{"formula": "(0 1 0) GeSiCSn surface", "sg": "Pmm2, #25", "case": "13.2-Å-thick slab", "xc": "HSE06 hybrid DFT", "remark": "doubtful: it includes the strain energy of another functional's geometry", "surface energy [J/m²]": 1.14}
{"formula": "CeRuSn", "sg": "C2/m", "case": "(001) surface, 19.2 Å film", "xc": "r²SCAN+SOC", "remark": "doubtful: it includes the strain energy of another functional's geometry", "surface energy [J/m²]": 1.22}
{"formula": "(1 0 0) ScMnSi surface", "sg": "P4/nmm, #129", "case": "5.6-Å-thick slab", "xc": "GGA-PBEsol", "surface energy [J/m²]": 2.13}
{"formula": "(0 0 1) ordered Cs₀.₂Rb₀.₈I surface", "sg": "Immm, #71", "case": "13.0-Å-thick slab", "xc": "r2SCAN meta-GGA", "surface energy [J/m²]": 0.19}
{"formula": "GeSi6C", "sg": "R3m", "case": "(11-20) surface, 5.5 Å film", "xc": "BLYP", "remark": "doubtful: it includes the strain energy of another functional's geometry", "surface energy [J/m²]": 0.99}
{"formula": "(0 0 1) SrCu₂In₅ surface", "sg": "C2/m, #12", "case": "12.1-Å-thick slab", "xc": "r2SCAN meta-GGA", "surface energy [J/m²]": 0.70}
{"formula": "Ca3Ag2", "sg": "P4/mbm", "case": "(100) surface, 4.0 Å film", "xc": "r²SCAN+SOC", "surface energy [J/m²]": 0.72}
{"formula": "(1 1 0) GaO surface", "sg": "Imm2, #44", "case": "8.6-Å-thick slab", "xc": "PET-OMAD-S (machine-learned potential)", "surface energy [J/m²]": 1.79}
{"formula": "(0 1 0) In₄GaPAs₄ surface", "sg": "Cm, #8", "case": "8.4-Å-thick slab", "xc": "HISS", "remark": "doubtful: it includes the strain energy of another functional's geometry", "surface energy [J/m²]": 0.64}
{"formula": "(0 1 0) Nb₃CN₂ surface", "sg": "P2₁, #4", "case": "15.6-Å-thick slab", "xc": "vdW-DF-cx", "remark": "doubtful: it includes the strain energy of another functional's geometry", "surface energy [J/m²]": 2.93}
{"formula": "(1 0 0) Sn₂Ge₃SeTe₄ surface", "sg": "Imm2, #44", "case": "8.4-Å-thick slab", "xc": "r2SCAN meta-GGA", "surface energy [J/m²]": 0.24}
{"formula": "(1 0 0) Nb₂Se surface", "sg": "C2/m, #12", "case": "13.9-Å-thick slab", "xc": "vdW-DF-cx", "remark": "doubtful: it includes the strain energy of another functional's geometry", "surface energy [J/m²]": 1.20}